Computed values

At the HSE06 hybrid DFT level, oxygen vacancy with 2 incorporated hydrogen atoms near the interface of amorphous HfO2 on amorphous InGa3Zn2O8 (0.1 Å deep in a-HfO2, measured from interface 2) (remark: one site in one model; one charge is only metastable; the passivant doesn't stay bonded at the defect; includes a wider rearrangement of the stack; this method missed its lab check) shows a +4/+3 trap level above the valence band edge of amorphous InGa3Zn2O8 of 4.18 eV.

At the r²SCAN+rVV10 level, a surface Zr atom (bonded to 6 O, and to Cl of the adsorbate; 1.3 Å below the adsorbate-free surface's top heavy atom; one of 3 alike) beside reacted SiH2Cl2 (split into ClH2Si (on O and Zr) and Cl (on Zr)) on bare monoclinic ZrO2(-111) (coverage 0.75 per nm²) (remark: other products may be lower) shows a shortest Zr-O bond distance of 2.05 Å, a d_max(Zr–O) of 2.23 Å and a r(Zr_surf–Cl_ads) of 2.62 Å.

According to LAK on r²SCAN geometries, a Ga atom (bonded to 5 O at 1.88 to 2.00 Å) in amorphous 3:1:1 indium-gallium-zinc oxide (quenched sample no. 4, free of defects) (remark: such values missed their lab check; a learned potential made the glass) has a ⁷¹Ga quadrupole coupling C_Q (eQV_zz/h) of -10.4 MHz.

At the RPBE//rev-vdW-DF2 level, Ni/Si-terminated NiSi(111) with adsorbed SiH2 (remark: the same calculation in rev-vdW-DF2 missed its lab check) shows a formation energy relative to SiH4(g) and H2(g) of -0.40 eV.

According to LAK + Boltzmann transport with a constant mean free path, LaRu4Sb12 (Im-3) (r2SCAN structure) (remark: the same calculation in r2SCAN missed its lab check) has an apparent carrier density 1/(e·abs(⟨RH⟩)) at 295 K of 0.388 ×10²² cm⁻³ and a Hall mobility at 295 K normalized to a 1 nm mean free path of 4.23 cm2/V·s.

According to r²SCAN on r²SCAN+rVV10 geometries, a C atom (in C2H7NSi; bonded to 3 H and N; one of 2 alike) of the adsorbed product of the step N-H* + N-SiH(NMe2)2* → (N)2SiH(NMe2)* + HNMe2 (earlier: SiH(NMe2)3 binds at N-H and loses NMe2 as HNMe2) on (0001)-oriented β-Si3N4 with surface concentrations of 6.0 × 10¹⁴ NH2/cm² and 6.0 × 10¹⁴ NH/cm² (adsorbate coverage of 0.67 per nm²) (remark: the product may have lower forms) has a ground-state Bader charge of C of 0.38 e, a final-state Bader charge of C, including the core-hole charge of -0.74 e and a screening electrons gained by the adsorbate with the core hole (Bader count, which overstates charge transfer) of 0.13.

At the r²SCAN-D4//ωB97X-D3(BJ) level, gas-phase SiHFClI fragmenting into SiHClI and atomic fluorine (remark: not checked against measurements) shows a BDE(0 K) of 6.31 eV.

At the rev-vdW-DF2//r²SCAN+rVV10 level, the etch step (*O)2SiF2 + HF(g) + NH3(g) → (*O)SiF3 + *OH + NH3(g) (HF breaking the Si-O back bond, with NH3 as the proton's relay; once the site has reacted with 1 HF) on amorphous SiO2 with an OH coverage of 4.1 nm⁻² (Si site, starting bonds (Å): F 1.57, F 1.58, O 1.59, O 1.61, cell 1.45 nm²) (remark: r2SCAN+rVV10 missed its lab check on barriers; a higher saddle may lie on the way; one patch of a glass that a learned potential made; one site of one small amorphous model; the surface is metastable, as it has a lower form) shows a ΔE‡ relative to the adsorbed state of 0.66 eV, an energy of the transition state relative to the isolated reactants of -1.14 eV, an Ea,reverse relative to an intermediate of 0.50 eV and an Ea,overall (largest rise from any state to a later one, incl. desorption) of 1.21 eV.

At the DFT-LDA level, polar orthorhombic (Pca21) HfO2 with Al on 6.25% of the cation sites and compensating vacancies on 1.56% of the O sites ((001) film at -2% biaxial strain, one quasi-random Hf30Al2O63 cell, single domain, axis 1 the long one and 3 along the polarization as counted from fluorite) (remark: not checked against measurements) shows a C11 of 436 GPa, a C22 of 426 GPa, a C33 of 451 GPa, a C23 of 164 GPa, a C13 of 143 GPa and a C12 of 208 GPa.

At the rev-vdW-DF2//r²SCAN+rVV10 level, Pt(MeCp)Me3 adsorbed on Ge(100)-(2×1), with one H on each dimer atom (coverage 0.78 × 10¹⁴ cm⁻², molecular state) (remark: not checked against measurements) shows an electronic adsorption energy ΔE_ads, exothermic negative of -0.47 eV.

According to ωB97M-V without VV10//ωB97X-D3(BJ), gaseous Si(NsBu2) (name: (di-sec-butylamido)silicon) has a permanent dipole moment (PDM) of 2.30 D.

At the ωB97M-V/C-PCM//B3LYP-D4 level, Ge–Cl bond cleavage in Ge(OH)3-Cl via acid hydrolysis with H3O⁺ in water (explicit solvation by 3 further H2O, 1 mol dm⁻³ etchant, by an associative mechanism) (remark: this method missed its lab check; probably too high, as the hydronium must stay beside the bond) shows a Gibbs free energy barrier at 25 °C (largest rise from the reactants or any preceding minimum) of 89.4 kJ mol⁻¹ and a log10 of the per-bond transition state theory rate in s⁻¹ at 25 °C in 1 M etchant of -2.9.

At the transition-state theory on r²SCAN+rVV10 level, the reaction [C2H5O]* + MoO2Cl2 → Cl* + [C2H5O]MoO2Cl at a full inhibitor layer of ethanol (bound by EtOH + OH* → C2H5O* + H2O; 3.4 per nm²), less one molecule per cell, on native oxide of tungsten, modeled as amorphous WO3 with 4.1 OH per nm² (supercell area 1.46 nm², p_gas = 10 Pa) (remark: not checked against measurements; from a constrained structure, not a true saddle; one patch of a glass that a learned potential made; the true top may be higher; with estimated vibrations) shows a log10 of the net rate per site in s⁻¹ at 250 °C, ignoring competing reactions of -3.0, a log10 of the net rate per site in s⁻¹ at 400 °C, ignoring competing reactions of -2.5 and a log10 of the net rate per site in s⁻¹ at 550 °C, ignoring competing reactions of -2.2.

At the transition-state theory with Eckart tunneling on ωB97M-V//ωB97X-D3(BJ) level, the gas-phase formation of Co(SiH3)(CO)3 and CH3CHCH2 from Co(CH2CHCH2)(CO)3 and SiH4 by silylation (remark: not checked against measurements; part of the path wasn't followed, so the barrier may be higher) shows a log10 of the per-collision reaction probability at 100 °C in the high-pressure limit of -17.1, a log10 of the per-collision reaction probability at 200 °C in the high-pressure limit of -14.3, a log10 of the per-collision reaction probability at 300 °C in the high-pressure limit of -12.4 and a log10 of the per-collision reaction probability at 400 °C in the high-pressure limit of -11.1.

At the r2SCAN meta-GGA level, planar-constrained hexagonal h-GaN with 50% of the cations replaced by Sc (in-plane lattice fixed to that of wurtzite (0001) at +3% biaxial strain, one Ga24Sc24N48 special quasirandom structure) (remark: not checked against measurements) shows a lattice parameter a of 3.485 Å and a cell parameter c of 4.575 Å.

At the B2GP-PLYP-D3(BJ)//ωB97X-D3(BJ) level, the gas-phase dissociative ionization e⁻ + SiMe3(NMe2) → SiMe3 + NMe2⁺ + 2 e⁻ (remark: not checked against measurements; a ground state's spin is unsure; the ion is taken intact, though it has a lower isomer) shows a thermodynamic energy threshold E_thr at 0 K of 12.85 eV.